Relaxed structures from a DFT study of these cases:
- O on N's site with added H near the interface of Al2SiO5 on GaN(0001)
- O on N's site near the interface of Al2SiO5 on GaN(0001)

They can include metastable forms and reference structures, such as a clean host or a free molecule. Learned potentials proposed many of the starting structures, and made any amorphous part.

A periodic cell (Al30Ga75H5N74O77Si15, charge +1, net moment 1 μB), relaxed in HSE06:
276
Lattice="11.4785 0 0 -0.4415 11.47 0 0.5053 -0.5656 23.5528" pbc="T T T"
N 3.585 0.915 0.038
N 7.234 8.594 0.049
N 0.467 1.656 0.068
N 2.695 3.952 0.088
N 8.067 5.54 0.077
N 10.279 7.836 0.067
N 0.992 10.127 0.051
N 9.379 10.865 0.081
Ga 8.457 0.717 0.498
Ga 5.383 1.485 0.493
Ga 7.567 3.721 0.546
Ga 3.636 7.524 0.517
Ga 10.683 2.996 0.642
Ga 4.507 4.505 0.573
Ga 1.413 5.283 0.612
Ga 9.869 5.99 0.595
Ga 6.693 6.815 0.62
Ga 0.582 8.32 0.649
Ga 5.85 9.825 0.555
Ga 2.816 10.545 0.587
Ga 2.241 2.184 0.687
Ga 8.933 9.075 0.714
Ga -0.335 11.372 0.715
N 8.469 0.676 2.486
N 5.395 1.432 2.481
N 7.592 3.724 2.517
N 4.51 4.484 2.549
N 3.621 7.545 2.519
N 5.85 9.872 2.526
N 2.29 2.179 2.616
N 10.686 2.966 2.593
N 1.422 5.274 2.566
N 9.818 6.018 2.556
N 6.722 6.799 2.581
N 0.557 8.315 2.589
N 8.941 9.094 2.631
N 2.756 10.603 2.563
N -0.348 11.367 2.638
Ga 4.088 9.318 3.146
Ga 6.714 0.176 3.166
Ga 3.644 0.916 3.18
Ga 0.524 1.69 3.243
Ga 8.906 2.456 3.168
Ga 5.829 3.215 3.157
Ga 2.75 3.987 3.176
Ga 11.139 4.754 3.198
Ga 8.04 5.509 3.169
Ga 4.947 6.273 3.157
Ga 1.892 7.036 3.193
Ga 10.255 7.795 3.194
Ga 7.155 8.582 3.193
Ga 0.996 10.1 3.214
Ga 9.348 10.888 3.221
N 6.717 0.173 5.138
N 8.918 2.45 5.13
N 5.825 3.21 5.124
N 2.746 3.977 5.139
N 11.14 4.748 5.149
N 8.037 5.505 5.132
N 4.949 6.275 5.123
N 1.886 7.026 5.138
N 10.239 7.803 5.139
N 4.085 9.324 5.124
N 3.624 0.913 5.159
N 0.535 1.681 5.198
N 7.157 8.584 5.153
N 0.984 10.087 5.191
N 9.37 10.881 5.175
Ga 0.538 8.27 5.699
Ga 2.767 10.585 5.705
Ga 11.579 -0.104 5.828
Ga 8.484 0.68 5.794
Ga 5.386 1.441 5.777
Ga 2.307 2.209 5.789
Ga 10.677 2.97 5.77
Ga 7.589 3.721 5.758
Ga 4.51 4.498 5.759
Ga 1.431 5.248 5.773
Ga 9.802 6.015 5.755
Ga 6.708 6.788 5.752
Ga 3.646 7.544 5.77
Ga 8.924 9.091 5.778
Ga 5.837 9.856 5.776
N 8.49 0.685 7.749
N 5.354 1.45 7.737
N 10.666 3.003 7.726
N 7.583 3.722 7.716
N 4.502 4.511 7.719
N 1.426 5.27 7.727
N 9.804 6.025 7.702
N 6.702 6.798 7.709
N 3.642 7.555 7.727
N 0.512 8.167 7.651
N 8.931 9.101 7.74
N 5.829 9.868 7.738
O 2.855 10.538 7.683
N 11.55 -0.07 7.802
N 2.295 2.249 7.758
H 0.685 9.143 7.837
Ga 8.034 5.52 8.3
Ga 6.71 0.198 8.351
Ga 0.496 1.783 8.388
Ga 8.919 2.475 8.379
Ga 5.815 3.25 8.367
Ga 2.753 4.032 8.391
Ga 11.138 4.776 8.35
Ga 4.954 6.27 8.393
Ga 1.909 7.021 8.383
Ga 10.215 7.795 8.353
Ga 7.161 8.575 8.351
Ga 4.132 9.265 8.439
Ga 9.342 10.868 8.444
Ga 3.629 1.012 8.466
Ga 1.159 10.876 8.849
N 8.071 5.559 10.225
N 6.71 0.241 10.27
N 8.944 2.503 10.34
N 5.814 3.284 10.314
N 11.162 4.772 10.299
N 1.886 7.073 10.304
N 10.306 7.831 10.28
N 7.139 8.576 10.289
N 3.664 0.942 10.443
N 0.491 1.709 10.369
N 2.733 4.021 10.361
N 4.934 6.27 10.351
N 4.06 9.321 10.375
N 9.306 10.871 10.425
N 0.978 10.216 10.653
Ga 9.826 6.055 10.849
Ga 2.276 2.229 10.916
Ga 7.598 3.812 10.861
Ga 6.716 6.785 10.887
Ga 0.573 8.332 10.947
Ga 5.855 9.896 10.897
Ga 8.431 0.731 10.979
Ga 5.433 1.494 10.973
Ga 10.687 3.034 10.993
Ga 1.421 5.316 10.966
Ga 8.902 9.026 11.005
Ga 4.493 4.519 11.055
Ga 3.629 7.526 11.106
Ga 11.435 -0.02 11.15
Ga 2.86 10.613 11.216
H 9.016 8.649 12.484
O 6.044 10.362 12.598
O 7.576 3.852 12.707
O 9.793 5.701 12.688
O 6.851 6.423 12.67
O 0.951 8.179 12.749
O 8.343 1.109 12.843
O 5.467 1.842 12.825
O 2.221 2.111 12.768
O 11.099 3.186 12.891
O 4.154 4.167 12.92
O 1.173 5.464 12.859
O 3.551 7.07 12.871
O 3.368 10.398 12.945
O 11.067 0.42 12.957
Al 7.121 2.293 13.436
Al 11.123 4.86 13.504
Al 8.201 5.453 13.509
Al 0.608 1.821 13.557
Al 3.864 2.247 13.621
Al 2.154 6.65 13.796
Al 9.479 0.213 13.924
O 8.144 10.108 14.019
Si 6.456 10.088 14.095
Si 0.556 8.819 14.18
Al 6.357 7.053 14.276
O 1.344 10.2 14.438
Si 2.88 10.792 14.415
Si 4.281 4.769 14.453
O 10.497 8.885 14.462
O 3.446 0.894 14.64
O 8.128 7.048 14.615
O 5.939 8.658 14.6
O 5.567 5.606 14.827
O 8.815 4.495 14.856
Al 8.842 8.645 14.856
O 7.138 2.424 15.104
O 4.093 3.259 15.142
O 2.959 5.521 15.103
O 1.166 7.546 15.072
O 6.474 -0.279 15.162
O 0.787 1.759 15.223
O 11.215 5.273 15.276
O 9.72 0.786 15.491
O 3.562 10.294 15.869
Si 9.788 4.778 16.041
Al 0.118 6.777 16.438
O 8.627 9.253 16.42
Al 1.09 0.863 16.602
Si 6.691 2.451 16.596
Al 5.629 -0.361 16.663
O 5.323 1.535 16.842
Al 3.653 2.424 16.771
O 10.122 3.404 16.881
O 0.796 10.615 16.889
Al 9.501 1.371 17.046
O 1.782 3.536 17
Al 2.791 5.065 16.984
O 9.705 6.136 16.958
O 6.621 3.9 17.24
O 2.715 1.01 17.322
O 1.477 6.208 17.426
O 11.18 8.186 17.377
Al 2.674 10.665 17.416
O 7.783 1.615 17.547
Al 0.245 3.265 17.727
O 3.899 6.621 17.706
O 4.026 3.907 17.753
O 6.716 6.787 17.754
Si 8.156 9.71 17.837
O 6.544 10.141 17.77
O 11.316 1.409 17.899
Si 0.412 9.449 17.968
O 9.378 -0.271 18.241
Al 8.439 6.741 18.235
O 2.039 9.076 18.202
O 4.231 10.826 18.227
Si 5.326 6.905 18.538
Al 2.425 7.346 18.46
Al 5.574 4.092 18.61
O 8.456 8.451 18.819
O 11.329 4.1 19.2
Al 5.453 10.068 19.226
O 11.258 10.21 19.206
Al 10.76 0.158 19.262
O 8.841 5.31 19.269
O 4.969 8.311 19.287
Al 7.542 1.726 19.404
O 9.17 2.54 19.455
O 6.199 2.815 19.65
O 5.383 5.591 19.563
Si 9.762 4.087 19.671
O 7.103 0.074 19.983
O 2.071 6.965 20.057
O 10.687 0.901 20.913
O 5.353 10.019 21.088
O 1.742 -0.38 21.319
O 7.666 1.976 21.349
O 1.421 2.559 21.313
O 10.113 3.814 21.3
O 2.325 4.719 21.311
O 9.392 7.295 21.308
O 4.61 2.61 21.421
O 6.349 7.488 21.356
O 2.928 9.041 21.38
O 8.039 9.839 21.358
Al 9.437 2.14 21.541
Si 6.238 2.93 21.514
O 6.689 4.473 21.508
Al 5.662 5.868 21.511
O 0.299 6.025 21.481
Si 2.408 6.348 21.498
O 4.045 6.674 21.515
Al 4.607 8.43 21.528
O 0.232 8.643 21.465
Si 6.758 10.789 21.487
Al 0.461 4.223 21.556
Al 7.928 8.124 21.701
Al 0.833 0.987 21.764
Al 3.05 3.199 21.793
Si 1.518 9.585 21.826
Si 10.876 7.31 21.863
H 4.039 0.35 22.573
H 8.525 4.982 22.612
H 9.887 10.225 22.617
N 7.179 -0.351 23.26
N 9.463 1.923 23.437
N 6.313 2.679 23.421
N 2.312 6.512 23.373
N 11.688 4.158 23.506
N 5.473 5.705 23.534
N 4.629 8.732 23.502

A periodic cell (Al30Ga75H5N74O77Si15), relaxed in HSE06:
276
Lattice="11.4785 0 0 -0.4415 11.47 0 0.5053 -0.5656 23.5528" pbc="T T T"
N 3.588 0.928 0.034
N 7.237 8.603 0.048
N 0.994 10.137 0.048
N 0.467 1.664 0.062
N 2.695 3.966 0.089
N 8.074 5.551 0.079
N 10.281 7.846 0.07
N 9.379 10.871 0.081
Ga 8.46 0.725 0.501
Ga 5.388 1.496 0.489
Ga 7.573 3.732 0.547
Ga 3.636 7.534 0.53
Ga 10.685 3.003 0.649
Ga 4.508 4.514 0.578
Ga 1.416 5.297 0.628
Ga 9.873 6.003 0.612
Ga 6.695 6.824 0.626
Ga 5.85 9.832 0.559
Ga 2.818 10.557 0.589
Ga 2.24 2.196 0.686
Ga 0.584 8.331 0.656
Ga 8.934 9.082 0.725
Ga -0.335 11.381 0.717
N 8.474 0.685 2.485
N 5.408 1.447 2.469
N 7.602 3.738 2.514
N 4.511 4.495 2.548
N 3.616 7.558 2.527
N 5.85 9.88 2.524
N 2.288 2.197 2.608
N 10.691 2.976 2.595
N 1.425 5.294 2.577
N 9.826 6.033 2.567
N 6.725 6.81 2.582
N 0.559 8.331 2.587
N 8.943 9.101 2.64
N 2.76 10.621 2.555
N -0.346 11.377 2.634
Ga 6.719 0.183 3.169
Ga 3.652 0.942 3.165
Ga 8.912 2.465 3.176
Ga 5.838 3.23 3.156
Ga 2.75 4.001 3.189
Ga 11.144 4.764 3.215
Ga 8.046 5.524 3.18
Ga 4.948 6.285 3.164
Ga 1.884 7.059 3.224
Ga 10.266 7.811 3.223
Ga 7.154 8.593 3.209
Ga 4.086 9.334 3.157
Ga 1 10.112 3.221
Ga 9.354 10.895 3.232
Ga 0.529 1.697 3.252
N 6.725 0.174 5.135
N 3.646 0.964 5.121
N 8.928 2.456 5.133
N 5.841 3.233 5.114
N 2.744 3.995 5.148
N 8.047 5.521 5.137
N 4.951 6.287 5.119
N 4.074 9.347 5.127
N 0.543 1.683 5.199
N 11.145 4.752 5.16
N 1.868 7.059 5.164
N 10.253 7.822 5.161
N 7.149 8.596 5.163
N 1 10.115 5.175
N 9.38 10.885 5.181
Ga 2.774 10.65 5.688
Ga 11.593 -0.105 5.85
Ga 8.491 0.681 5.798
Ga 5.409 1.462 5.764
Ga 2.312 2.22 5.797
Ga 10.692 2.969 5.79
Ga 7.604 3.734 5.762
Ga 4.514 4.509 5.764
Ga 1.432 5.275 5.797
Ga 9.816 6.03 5.772
Ga 6.708 6.797 5.766
Ga 3.643 7.558 5.78
Ga 0.541 8.327 5.802
Ga 8.92 9.095 5.798
Ga 5.818 9.862 5.804
O 2.824 10.789 7.609
N 8.508 0.669 7.747
N 5.408 1.469 7.713
N 10.706 2.954 7.739
N 7.608 3.723 7.715
N 4.507 4.497 7.717
N 1.433 5.279 7.742
N 9.819 6.013 7.714
N 6.704 6.793 7.717
N 3.653 7.527 7.71
N 0.496 8.309 7.724
N 11.634 -0.146 7.821
N 2.303 2.216 7.768
N 8.905 9.091 7.751
N 5.76 9.862 7.761
Ga 6.717 0.178 8.349
Ga 8.047 5.524 8.305
Ga 3.672 1.014 8.392
Ga 0.533 1.671 8.402
Ga 8.941 2.462 8.375
Ga 5.836 3.252 8.359
Ga 2.748 4.02 8.388
Ga 11.155 4.749 8.353
Ga 4.947 6.266 8.389
Ga 1.877 7.089 8.39
Ga 10.24 7.801 8.352
Ga 7.125 8.584 8.366
Ga 9.374 10.853 8.433
Ga 3.999 9.27 8.496
Ga 1.017 10.019 8.549
H 2.333 9.128 9.036
N 8.071 5.541 10.23
N 6.715 0.228 10.269
N 3.634 0.891 10.344
N 8.949 2.492 10.335
N 5.812 3.256 10.306
N 11.166 4.751 10.304
N 1.893 7.04 10.334
N 10.312 7.806 10.296
N 7.154 8.565 10.306
N 0.498 1.691 10.363
N 2.74 3.991 10.357
N 4.939 6.249 10.351
N 9.304 10.863 10.408
N 4.13 9.3 10.454
N 0.933 10.192 10.595
Ga 9.829 6.034 10.845
Ga 5.4 1.455 10.934
Ga 2.284 2.189 10.881
Ga 7.596 3.79 10.853
Ga 6.718 6.774 10.881
Ga 5.88 9.888 10.933
Ga 8.437 0.72 10.965
Ga 10.7 3.008 10.975
Ga 4.496 4.5 11.038
Ga 1.431 5.29 10.96
Ga 0.584 8.315 10.971
Ga 8.921 9.016 10.997
Ga 11.464 -0.051 11.089
Ga 3.643 7.512 11.119
Ga 2.808 10.567 11.133
H 9.038 8.677 12.488
O 6.045 10.399 12.629
O 2.236 2.079 12.743
O 7.563 3.836 12.7
O 9.79 5.673 12.692
O 6.851 6.414 12.669
O 8.342 1.103 12.834
O 5.443 1.824 12.791
O 0.978 8.152 12.784
O 11.066 0.402 12.927
O 11.107 3.166 12.882
O 4.153 4.162 12.912
O 1.181 5.446 12.863
O 3.568 7.056 12.893
O 3.316 10.496 12.899
Al 7.1 2.271 13.412
Al 0.614 1.79 13.522
Al 11.133 4.838 13.489
Al 8.193 5.435 13.5
Al 3.861 2.251 13.606
Al 2.141 6.661 13.782
Al 9.494 0.212 13.898
O 8.157 10.106 14.026
Si 6.472 10.093 14.11
Si 0.565 8.815 14.202
Al 6.359 7.053 14.267
Si 4.274 4.779 14.438
O 1.347 10.2 14.447
Si 2.872 10.821 14.393
O 10.506 8.876 14.484
O 8.131 7.045 14.609
O 5.952 8.659 14.604
O 3.448 0.921 14.673
O 5.557 5.614 14.826
O 8.765 4.49 14.873
Al 8.845 8.639 14.852
O 7.101 2.411 15.084
O 4.095 3.266 15.132
O 2.949 5.516 15.1
O 1.168 7.54 15.1
O 6.497 -0.283 15.188
O 0.784 1.727 15.194
O 11.194 5.259 15.265
O 9.715 0.778 15.475
O 3.561 10.302 15.847
Si 9.768 4.77 16.029
Al 0.107 6.762 16.441
O 8.621 9.233 16.424
Al 1.077 0.842 16.582
Si 6.674 2.443 16.581
Al 5.617 -0.365 16.661
Al 3.637 2.403 16.735
O 5.311 1.524 16.844
O 10.107 3.386 16.859
O 0.78 10.595 16.884
Al 9.492 1.373 17.023
O 1.768 3.517 16.962
Al 2.779 5.045 16.96
O 9.7 6.123 16.958
O 6.599 3.891 17.231
O 2.698 0.993 17.316
O 1.469 6.183 17.427
O 11.174 8.162 17.403
Al 2.664 10.651 17.396
O 7.776 1.618 17.537
Al 11.713 3.252 17.695
O 4.002 3.885 17.745
O 3.895 6.614 17.701
O 6.713 6.779 17.759
Si 8.152 9.702 17.838
O 6.541 10.132 17.779
O 11.308 1.399 17.88
Si 0.406 9.435 17.972
O 9.372 -0.277 18.236
Al 8.437 6.736 18.233
O 2.035 9.063 18.193
O 4.22 10.808 18.219
Si 5.319 6.896 18.536
Al 2.417 7.328 18.452
Al 5.55 4.079 18.599
O 8.454 8.445 18.823
O 11.323 4.099 19.16
Al 5.444 10.056 19.222
O 11.256 10.209 19.205
Al 10.755 0.158 19.25
O 8.843 5.31 19.271
O 4.964 8.302 19.286
Al 7.54 1.733 19.397
O 9.169 2.542 19.449
O 6.197 2.819 19.648
O 5.369 5.58 19.558
Si 9.77 4.087 19.658
O 7.099 0.085 19.983
O 2.07 6.967 20.057
O 10.689 0.905 20.903
O 5.354 10.019 21.081
O 1.743 -0.374 21.314
O 7.67 1.991 21.344
O 1.422 2.569 21.317
O 10.131 3.813 21.287
O 2.323 4.728 21.315
O 9.393 7.302 21.311
O 4.611 2.627 21.42
O 6.351 7.491 21.354
O 2.927 9.045 21.376
O 8.037 9.843 21.35
Al 9.441 2.145 21.536
Si 6.242 2.941 21.513
O 6.694 4.483 21.505
Al 5.661 5.873 21.513
O 0.295 6.03 21.483
Si 2.409 6.356 21.501
O 4.045 6.679 21.513
Al 4.607 8.434 21.532
O 0.233 8.648 21.465
Si 6.757 10.793 21.481
Al 0.465 4.232 21.581
Al 7.929 8.129 21.703
Al 0.833 0.993 21.76
Al 3.051 3.211 21.797
Si 1.519 9.591 21.826
Si 10.876 7.316 21.868
H 4.04 0.363 22.568
H 8.537 4.998 22.613
H 9.886 10.227 22.617
N 7.181 -0.343 23.252
N 9.468 1.931 23.433
N 6.317 2.692 23.417
N 2.312 6.523 23.374
N 11.69 4.169 23.518
N 5.474 5.715 23.535
N 4.63 8.74 23.499

A periodic cell (Al30Ga75H5N74O77Si15, charge +1, net moment 1 μB), relaxed in HSE06:
276
Lattice="11.4785 0 0 -0.4415 11.47 0 0.5053 -0.5656 23.5528" pbc="T T T"
N 3.569 0.922 0.03
N 0.98 10.137 0.041
N 0.448 1.663 0.063
N 2.672 3.964 0.077
N 8.045 5.549 0.09
N 10.265 7.844 0.068
N 7.217 8.591 0.059
N 9.361 10.864 0.082
Ga 8.443 0.717 0.504
Ga 5.368 1.485 0.489
Ga 7.547 3.729 0.547
Ga 3.612 7.527 0.526
Ga 10.662 3.011 0.63
Ga 4.48 4.513 0.574
Ga 1.389 5.296 0.608
Ga 9.853 5.997 0.6
Ga 6.668 6.816 0.632
Ga 0.569 8.328 0.648
Ga 5.832 9.826 0.56
Ga 2.799 10.555 0.588
Ga 2.223 2.194 0.678
Ga 8.917 9.075 0.725
Ga -0.354 11.377 0.71
N 8.446 0.684 2.482
N 5.377 1.443 2.473
N 7.572 3.738 2.512
N 4.483 4.5 2.544
N 3.589 7.558 2.526
N 5.822 9.878 2.525
N 2.266 2.195 2.605
N 10.66 2.981 2.578
N 1.398 5.298 2.566
N 9.799 6.038 2.562
N 6.692 6.808 2.588
N 0.537 8.333 2.584
N 8.919 9.098 2.641
N 2.734 10.618 2.558
N -0.373 11.377 2.628
Ga 5.807 3.232 3.144
Ga 6.692 0.182 3.16
Ga 3.623 0.934 3.168
Ga 0.497 1.703 3.225
Ga 8.884 2.466 3.161
Ga 2.722 4.004 3.17
Ga 11.116 4.766 3.195
Ga 8.02 5.524 3.167
Ga 4.916 6.287 3.165
Ga 1.858 7.06 3.218
Ga 10.247 7.813 3.218
Ga 7.127 8.592 3.199
Ga 4.059 9.332 3.154
Ga 0.972 10.114 3.213
Ga 9.324 10.897 3.216
N 6.693 0.174 5.126
N 3.606 0.946 5.149
N 8.891 2.46 5.121
N 5.806 3.239 5.105
N 2.713 3.999 5.131
N 11.112 4.758 5.145
N 8.017 5.527 5.128
N 4.91 6.294 5.132
N 4.041 9.348 5.139
N 0.502 1.698 5.173
N 1.839 7.067 5.171
N 10.236 7.833 5.171
N 7.117 8.599 5.157
N 0.959 10.127 5.181
N 9.336 10.894 5.165
Ga 5.384 1.465 5.739
Ga 7.571 3.739 5.743
Ga 9.786 6.035 5.75
Ga 6.678 6.801 5.747
Ga 2.732 10.628 5.702
Ga 11.539 -0.079 5.81
Ga 8.453 0.69 5.785
Ga 2.265 2.229 5.765
Ga 10.651 2.978 5.766
Ga 4.477 4.508 5.75
Ga 1.398 5.273 5.768
Ga 3.608 7.568 5.79
Ga 0.524 8.341 5.804
Ga 8.887 9.105 5.774
Ga 5.792 9.867 5.788
N 8.454 0.684 7.743
N 5.376 1.473 7.688
N 2.25 2.231 7.739
N 10.656 2.971 7.72
N 7.573 3.734 7.702
N 4.464 4.503 7.713
N 1.394 5.279 7.72
N 9.795 6.036 7.697
N 6.666 6.801 7.702
N 8.875 9.106 7.733
N 11.538 -0.087 7.784
N 3.599 7.575 7.756
N 0.536 8.374 7.769
N 5.745 9.869 7.763
O 2.724 10.655 7.775
Ga 6.678 0.19 8.345
Ga 3.631 1.045 8.309
Ga 5.807 3.261 8.343
Ga 11.114 4.751 8.327
Ga 8.013 5.533 8.276
Ga 10.214 7.827 8.303
Ga 7.104 8.581 8.349
Ga 0.483 1.706 8.384
Ga 8.9 2.473 8.364
Ga 2.707 4.029 8.383
Ga 4.918 6.267 8.368
Ga 1.837 7.049 8.369
Ga 9.309 10.87 8.417
Ga 4.039 9.291 8.505
Ga 0.917 10.144 8.473
N 8.026 5.538 10.203
N 10.207 7.803 10.244
N 6.664 0.2 10.274
N 3.653 1.121 10.262
N 8.912 2.481 10.334
N 5.802 3.262 10.3
N 11.122 4.736 10.275
N 4.93 6.203 10.331
N 1.82 7.034 10.314
N 7.064 8.57 10.288
N 0.471 1.694 10.355
N 2.694 4.034 10.371
N 9.277 10.851 10.408
H 3.402 0.171 10.495
N 3.967 9.233 10.488
N 0.936 10.169 10.452
Ga 7.578 3.796 10.848
Ga 9.783 6.02 10.783
Ga 0.446 8.284 10.826
Ga 5.434 1.485 10.946
Ga 2.216 2.261 10.904
Ga 6.693 6.772 10.874
Ga 5.768 9.871 10.938
Ga 8.405 0.701 10.957
Ga 10.661 3.003 10.985
Ga 4.475 4.471 11.034
Ga 1.347 5.291 10.982
Ga 8.832 9.018 10.986
Ga 11.451 -0.055 11.056
Ga 3.609 7.365 11.068
Ga 2.501 9.863 11.613
H 8.947 8.581 12.451
O 9.787 5.735 12.611
O 1.146 8.641 12.57
O 6.065 10.332 12.626
O 7.576 3.846 12.71
O 6.854 6.421 12.662
O 8.361 1.085 12.829
O 5.488 1.814 12.811
O 2.267 2.047 12.757
O 11.114 0.384 12.918
O 11.126 3.171 12.879
O 4.167 4.154 12.929
O 1.074 5.501 12.88
O 3.515 7.01 12.863
O 3.378 10.545 13.025
Al 7.153 2.269 13.43
Al 0.627 1.798 13.547
Al 8.234 5.447 13.457
Al 3.897 2.231 13.601
Al 10.993 4.836 13.562
Al 2.236 6.44 13.85
Al 9.531 0.196 13.873
O 8.218 10.077 13.989
Si 0.668 8.879 14.118
Si 6.531 10.067 14.104
Al 6.415 7.047 14.277
O 10.596 8.766 14.332
Si 4.376 4.723 14.468
Si 2.919 10.858 14.53
O 8.184 7.001 14.593
O 6.006 8.646 14.634
O 1.398 10.235 14.575
O 9.16 4.491 14.679
O 3.511 0.963 14.765
O 5.626 5.604 14.838
Al 8.934 8.6 14.799
O 1.298 7.558 14.91
O 7.278 2.47 15.097
O 4.268 3.214 15.123
O 3.012 5.399 15.135
O 6.572 -0.291 15.171
O 0.858 1.759 15.211
O 11.313 5.385 15.321
O 9.771 0.766 15.444
O 3.642 10.33 15.933
Si 9.878 4.85 16.054
Al 0.271 6.862 16.33
O 8.693 9.23 16.359
Si 6.849 2.443 16.597
Al 1.218 1.059 16.691
Al 3.917 2.323 16.691
Al 5.3 11.058 16.683
O 5.509 1.483 16.833
O 10.135 3.516 16.942
O 9.623 6.181 16.936
Al 9.569 1.191 17.042
Al 2.768 4.992 17.037
O 0.897 10.783 16.993
O 1.652 3.581 17.125
O 6.689 3.881 17.25
O 11.279 8.302 17.165
O 2.858 1.099 17.385
O 1.532 6.272 17.392
Al 2.751 10.736 17.488
O 7.907 1.605 17.567
O 4.065 3.84 17.68
O 3.92 6.575 17.707
O 6.713 6.775 17.727
O 6.605 10.096 17.746
Si 8.214 9.652 17.786
O 11.305 1.435 17.943
Al 11.633 3.325 17.874
Si 0.48 9.503 17.917
O 9.448 -0.335 18.198
Al 8.422 6.712 18.217
O 2.094 9.104 18.18
O 4.324 10.85 18.26
Si 5.337 6.879 18.529
Al 2.488 7.373 18.457
Al 5.592 4.065 18.592
O 8.5 8.416 18.78
O 4.979 8.298 19.248
Al 5.522 10.036 19.233
O 11.26 10.139 19.19
Al 10.79 0.105 19.291
O 8.796 5.328 19.3
Al 7.545 1.712 19.427
O 11.291 4.133 19.377
O 5.392 5.563 19.547
O 9.14 2.57 19.55
O 6.183 2.777 19.631
Si 9.69 4.121 19.773
O 7.164 0.031 19.96
O 2.065 6.981 20.036
O 10.665 0.886 20.913
O 5.377 10.002 21.08
O 1.712 -0.372 21.296
O 1.393 2.562 21.3
O 2.31 4.722 21.279
O 9.384 7.285 21.313
O 6.341 7.476 21.349
O 7.613 1.93 21.368
O 4.58 2.603 21.41
O 10.025 3.85 21.394
O 2.923 9.068 21.364
O 8.05 9.815 21.366
Si 6.205 2.912 21.53
Al 0.427 4.234 21.509
O 6.663 4.452 21.497
Al 5.643 5.86 21.515
O 0.311 6.048 21.481
Si 2.381 6.351 21.483
O 4.027 6.678 21.494
Al 4.591 8.434 21.548
O 0.22 8.653 21.464
Si 6.777 10.777 21.492
Al 9.396 2.139 21.55
Al 7.918 8.103 21.722
Al 0.812 0.993 21.769
Al 3.022 3.206 21.784
Si 1.507 9.596 21.819
Si 10.868 7.321 21.869
H 4.024 0.359 22.564
H 8.514 4.992 22.625
H 9.862 10.219 22.619
N 7.171 -0.356 23.257
N 9.439 1.921 23.438
N 6.287 2.684 23.423
N 2.298 6.522 23.362
N 11.671 4.171 23.491
N 5.452 5.71 23.528
N 4.611 8.735 23.502
